Calculated properties

- rubidium manganese chloride (Rb2MnCl5) in No. 123: r²SCAN+U+rVV10 density 2.83 g/cm³, energy above competing phases 14 meV/atom
- AlVN2 in P63/mmc: r2SCAN density 5.30 g/cm³, energy above competing phases 127 meV/atom, cohesive energy 5.83 eV/atom
- CoBeAl in I4mm: r2SCAN density 5.04 g/cm³, cohesive energy 4.36 eV/atom, states at Fermi level 0.321 per eV per atom
- Na2AgCu3O6 in C2/m: r²SCAN+rVV10 density 5.40 g/cm³, energy above competing phases 12 meV/atom, cohesive energy 3.87 eV/atom
- BaNiCuGe2 in I-4m2: r2SCAN density 6.54 g/cm³, energy above competing phases 62 meV/atom, cohesive energy 4.06 eV/atom, states at Fermi level 0.57 per eV per atom
- cesium copper fluoride (CsCu2F6) in No. 141: r2SCAN density 4.67 g/cm³, cohesive energy 3.67 eV/atom, states at Fermi level 0.134 per eV per atom
- copper chromium oxide (Cu2CrO5) in No. 15: r²SCAN+U density 4.72 g/cm³
- KBiNi2O4 in P4/mmm: r²SCAN+rVV10 density 6.90 g/cm³, energy above competing phases 221 meV/atom, cohesive energy 4.24 eV/atom, states at Fermi level 0.47 per eV per atom